- antipolar Pbca-ZrO2 with 3.12% of the host cations replaced by zinc and 3.12% by molybdenum, fully relaxed, single Zr30ZnMoO64 SQS: r²SCAN (remark: not checked against measurements) energy above the polar orthorhombic phase (Pca2_1) -7.7 meV per formula unit
- diamond-cubic Ge (Fd-3m), C on Ge's site next to Ga on Ge's site, at the measured lattice, charge -1: r²SCAN (remark: such values missed their lab check; one k-point can split like atoms by about 0.3 eV) initial-state chemical shift of the Ge 2p binding energy with respect to the defect-free host, averaged over 3 atoms located 2.6 Å from the center of the defect 0.18 eV, initial-state chemical shift of the Ge 2p binding energy with respect to the defect-free host, averaged over 3 atoms located 3.1 Å from the center of the defect -0.52 eV, initial-state chemical shift of the Ge 2p binding energy with respect to the defect-free host, averaged over 5 atoms located 4.0 Å from the center of the defect -0.14 eV, initial-state chemical shift of the Ge 2p binding energy with respect to the defect-free host, averaged over 2 atoms located 4.2 Å from the center of the defect -0.31 eV, initial-state chemical shift of the Ge 2p binding energy with respect to the defect-free host, averaged over 3 atoms located 4.3 Å from the center of the defect -0.31 eV, initial-state chemical shift of the Ge 2p binding energy with respect to the defect-free host, averaged over 3 atoms located 4.7 Å from the center of the defect -0.14 eV
- aqueous conversion of [Zn(C2H6O7P2)(H2O)4] (octahedral, singlet, ligand bound by 2 phosphoryl O, protonated at alcohol O and phosphoryl O ×2) to [Zn(C2H6O7P2)(H2O)3] (trigonal bipyramidal, singlet, ligand bound by 2 phosphoryl O, protonated at alcohol O and phosphoryl O ×2), balanced by liquid water; ligand, in any protonation state: 1-hydroxyethane-1,1-diphosphonate: LC-ωPBE-D3(BJ)/SMD//B3LYP-D4 with no outer waters (remark: not checked against measurements) standard Gibbs free energy change at 25 °C 2.1 kJ/mol
- a-InZnO (In:Zn = 5:1), O atom (bonded to 4 In at 2.08 to 2.29 Å), defect-free, melt-quenched sample 7: HSE06 on r²SCAN geometries (remark: such values missed their lab check; a learned potential made the glass) ¹⁷O quadrupole coupling constant (C_Q) 2.06 MHz
- ScF3(s) (Pm-3m), etch reaction ScF3(s) + NH3(g) → ScF2(NH2)(g) + HF(g): r²SCAN+rVV10 overall reaction energy per removed atom 5.05 eV
- a free-standing (10-10) film of 9 cation layers cut from α (corundum, R-3c) Ga2O3, indexed on a 5.0 × 5.0 × 13.4 Å cell, bare: r²SCAN+rVV10 (remark: not checked against measurements) mean Bader charge of the cations in cation layer 1, counted inward from the surface and averaged over the two faces 1.86 e, mean Bader charge of the cations in cation layer 2, counted inward from the surface and averaged over the two faces 1.96 e, mean Bader charge of the cations in cation layer 3, counted inward from the surface and averaged over the two faces 1.97 e, mean Bader charge of the cations in cation layer 4, counted inward from the surface and averaged over the two faces 1.97 e, mean Bader charge of the cations in cation layer 5, counted inward from the surface and averaged over the two faces 1.98 e
- neutral Si–N hydrolysis of Si(OH)3-NHSi(NH2)3 (Si3N4 cluster model) in water, associative reaction in pure water with 3 more waters included explicitly: ωB97M-V/C-PCM//B3LYP-D4 (remark: this method missed its lab check; ωB97M-V's Si-N barriers are far below those from measured etch rates) ΔG‡(25 °C, largest rise from reactants or any earlier minimum) 84.2 kJ/mol, log10 of the reaction rate per bond in 1/s from the Eyring equation for pure water at 25 °C -2.0
- unpassivated Cu2O(111) surface, etch step SOCl2(g) → Cl (on 1 Cu) + SOCl (on 3 Cu), with the surface's Cu-Cu and Cu-Cu formed, and Cu-Cu, Cu-Cu, Cu-Cu and Cu-Cu parted (SOCl2 breaking its S-Cl bond), 1.24 nm² slab model: HSE06-D3(BJ)//r²SCAN+rVV10 (remark: its electronic state is in doubt; the surface is metastable, as it has a lower form) computed HOMO–LUMO gap of the thin slab with the reaction products adsorbed, including surface states 0.82 eV
- TiN(111), with a full layer of NH in the places of the next N, C atom (bonded to O, and to N of the surface) of intact adsorbed CO, coverage 1.08 per nm²: RPBE ΔSCF on r²SCAN+rVV10 geometries (remark: not checked against measurements; an idealized termination; a bond of the surface opens) BE(C 1s) + Φ(adsorbate-free surface) − BE(C 1s, C bonded to O in CO gas) -6.11 eV
- cubic Y2O3 (Ia-3), vanadium substitutional on Y, Y site with O coordination number 6 and average bond distance 2.28 Å, supercell moment 0 μB for charge +2, 1 μB for charge +1: DD-r²SCAN ΔQ (+2/+1) 3.27 amu^½ Å, maximum ionic displacement between the +2 and +1 charge states 0.23 angstrom
- a-GeSe, reaction Ge-Ge + NH3 → Ge-NH2 + H-Ge of one molecule with one Ge-Ge bond, molecule next to the bond, unreacted, typical Ge–Ge bond of 2.64 Å (attacked Ge: 2 Se, 1 Ge, leaving Ge: 2 Se, 2 Ge at 109°, 111°, 131° to the bond): r²SCAN+rVV10 (remark: a learned potential made the glass) Bader effective charge of the Ge being attacked 0.76 e, AIM charge on the departing germanium atom 0.44 e, Bader effective charge of the N atom originating from the molecule -1.32 e, atoms-in-molecules (AIM) net charge of the transferred hydrogen 0.44 e
- amorphous In-Zn oxide (In:Zn = 1:1), In atom (with a share of the trapped electrons; neighbours O at 2.19, 2.23, 2.25, 2.36 and 2.62 Å; nearest metal Zn at 2.95 Å; 1.92 Å from the defect) at an O vacancy (charge 0; the missing O was bonded to 1 In and 3 Zn; nearest metals In at 1.9 Å, Zn at 2.0 Å, Zn at 2.3 Å, Zn at 2.4 Å and In at 2.9 Å): LAK ΔSCF on r²SCAN geometries (remark: not checked against measurements; a learned potential made the glass; it may ionize in a larger cell) In 3d BE shift vs. mean In BE of the defect-free film -0.48 eV
- GaSb, Be_Ga-V_Sb complex, most favourable atomic arrangement for each defect charge: DD-r²SCAN (remark: not checked against measurements) P_min (q = 0), lowest principal value of the elastic dipole tensor P_ij (P > 0 for expansion) -16.9 eV, middle principal value of the elastic dipole tensor P_ij at q = 0 (positive = expands the crystal) -5.9 eV, P_1 in the 0 charge state (elastic dipole principal values ordered P_1 ≥ P_2 ≥ P_3, positive for dilatation of the crystal) -3.2 eV
- (111)-oriented silicon in which every top surface atom carries one H atom, etch step (*Si)2SiI2 → the surface without it + SiI2(g) (SiI2 leaving; once the site has reacted with 1 HI), 1.15 nm² slab model: RPBE//r²SCAN+rVV10 (remark: r2SCAN+rVV10 missed its lab check on barriers; the product is barely a minimum; the saddle may be that of another motion) backward activation energy E_a,b (adsorbed products as reference) -0.05 eV
- hydroxylated α-Al2O3(0001) surface with 15.3 bridging OH groups per nm², band of the Hf-O stretch of O bonded to two Al and Hf (mixed with the Al-O stretch of O bonded to two Al and Hf; one mode per cell) at the reacting site before the step O-HfCl3* + H2O → O-HfCl2(OH)* + HCl (earlier: HfCl4 binds at O-H and loses Cl as HCl), A_cell = 1.4 nm²: GGA-PBEsol (remark: not checked against measurements) per-cell infrared absorption intensity for light polarized normal to the surface 110 km/mol
- monoclinic HfO2 (P21/c), C on O's site next to Sr on Hf's site, charge -1, spin 1/2, on the O site with 3 Hf at a mean 2.08 Å, about C1 symmetry, nucleus: Sr with 6 O at 2.27 to 2.48 Å, part of the defect, 2.86 Å from the atom with the most spin: HSE (remark: the isotropic part lacks core polarization) isotropic hyperfine interaction constant A_iso for ⁸⁷Sr 1.85 MHz, b(⁸⁷Sr) (hyperfine convention A∥ = a + 2b) -0.27 MHz
- Ni interstitial in a-Nb2O5, charge +1, Fermi level at the gap centre, ⟨lowest-energy site⟩ averaged over the simulation cells: HSE06 on r²SCAN geometries (remark: not checked against measurements; a learned potential made the glass; charge or spin leaves the guest in some cells; the glass settled further in some cells) solution energy with a gas-phase Ni atom as reference -4.36 eV
- Co(0001) with no preadsorbed species, band of the Co-O stretch of O bonded to three Co and Mo (mixed with the Mo-O stretch of O bonded to three Co and Mo; one mode per cell) at the reacting site after the step MoOCl4 → MoOCl3* + Cl*, A_cell = 0.8 nm²: r²SCAN+rVV10 (remark: not checked against measurements; the product may have lower forms) per-cell infrared absorption intensity for light polarized normal to the surface 0.8 km/mol
- Ge4SeS3 (P-1), F on Se's site, an ordered alloy: HSE (remark: this method missed its lab check) highest stable charge state 1 e, lower end of the stable charge-state range -1 e
- m-ZrO2, Nb_Zr-V_O complex, charge +2, spin 1/2, on the O site with 3 Zr at a mean 2.09 Å, about C1 symmetry, nucleus: Zr with 6 O at 2.04 to 2.24 Å, 3.57 Å from the atom with the most spin: r²SCAN on HSE06 geometries net unpaired spin inside the atomic Voronoi polyhedron 0.061 electrons
- a-InZnO (In:Zn = 1:5), Zn atom (bonded to 4 O; 2.68 Å from the defect) at interstitial H (charge -1; as a hydroxyl; nearest metals Zn at 2.4 Å, Zn at 2.6 Å, Zn at 2.7 Å, Zn at 2.9 Å and Zn at 3.0 Å): r²SCAN (remark: not checked against measurements; a learned potential made the glass; it may ionize in a larger cell; metals trap two of the electrons, and in HSE06 such forms are almost never as stable as charge +1; without the cell's charged background, about 0.2 eV higher per unit of positive charge; with the core hole its sign may differ) initial-state Zn 1s core-level shift (CLS) from the mean Zn binding energy in the defect-free film -0.28 eV, Zn 1s BE shift (initial state only, same atom, defective minus pristine) 0.07 eV
- MgO (Fm-3m), B on Mg's site next to Sc on Mg's site, in its lowest form at each charge: DD-r²SCAN (remark: not checked against measurements) V_rel (q = +2, E_F = VBM) 7.8 Å^3, relaxation volume in charge state +2 with the Fermi level at the conduction band minimum 28.5 Å^3, biaxial strain coefficient of the defect formation energy ((001) plane, tensile positive), lowest value over all orientations, charge state +2, Fermi energy at the valence-band edge -128 meV/%, maximum dE_f/dε over defect orientations for biaxial tensile strain in the (001) plane, q = +2, E_F at the VBM -113 meV/%, strain derivative of the defect formation energy for uniaxial stress along [110] (tensile strain positive), charge state +2, E_F at the VBM, minimum over defect orientations -84 meV/%, upper limit over orientations of the formation energy vs. tensile strain slope, uniaxial stress along [110], charge +2, Fermi energy at the valence band edge -35 meV/%
- 4H-SiC (P63mc), C on Si's site next to a vacancy of Si, on the hexagonal site of Si and the quasi-cubic site of Si, net spin 3 μB at charge -1 and 2 μB at charge -2: DD-r²SCAN (remark: the spin is unsure) (2−/−) level relative to the valence band maximum 2.55 eV, (2−/−) level's depth below the conduction band minimum 0.95 eV
- amorphous In2O3 capped with amorphous HfO2, Hf atom (bonded to 6 O at 2.03 to 2.36 Å; 3.1 Å from the defect's centre; 0.5 Å into the amorphous HfO2 from the interface) at an O vacancy with added N (charge +4; spin moment 1 μB; 0.3 Å into the amorphous In2O3 from the interface) in a stack: PBEsol ΔSCF on HSE06 geometries (remark: atoms' shifts narrowly missed their lab check; one small model of the interface; includes a wider rearrangement of the stack; atoms move off their sites; the frozen core made Hf's shifts 21% too large in test molecules) Hf 4f core-level shift in the initial-state approximation, with respect to the same atom in the absence of the defect 0.61 eV, final-state (screening) contribution to the Hf 4f binding energy shift relative to the same atom in the defect-free structure -0.05 eV